Within r2SCAN meta-GGA, Ti3GaO in Cmcm, no. 63 is found to have a shear modulus G of 82 GPa and a tensile modulus of 211 GPa.